Computed values

Crystal, Case, Method, Remark, "Mo 3d5/2 BE (vs. E_F, one-point calibration to experiment) [eV]", Mo 3d5/2 chemical shift referenced to the substrate's own Mo 3d5/2 line [eV], Initial-state contribution to the Mo 3d5/2 core-level shift relative to the substrate peak [eV], Final-state contribution to the Mo 3d5/2 core-level shift relative to the substrate peak [eV]
"O-covered Mo(110) (0.50 ML, threefold sites, 2×1)", "surface Mo atom (bonded to 2 O and 10 Mo, and to O of the adsorbate; 1.1 Å below the adsorbate-free surface's top heavy atom) beside intact adsorbed EtCOOH, coverage 0.89 per nm²", r2SCAN ΔSCF on r2SCAN+rVV10 geometries, "its lab check passed, but had no case like this", 228.40, 0.51, 0.60, -0.09